DFT results

Compound, Space group, Case, Theory, Remark, Energy of substitution [eV]
kesterite Cu2ZnGeS4, I-4, "Na substituting for Ge, 1 in 4", MACE-MPA-0 (machine-learned potential), -, 0.70
AlSBr, C2/m, "point defect Cd_{Al}, substituted fraction x = 1/12", optB86b-vdW, doubtful: it includes the strain energy of another functional's geometry, 2.85
Sn5Pt5Nb4, P1, "point defect Ni_{Pt} (7-fold site), substituted fraction x = 1/10", DFT (PBEsol), -, 0.73
beta-InSe, -, "point defect Cd_{Se}, substituted fraction x = 1/16", vdW-DF2, doubtful, 1.72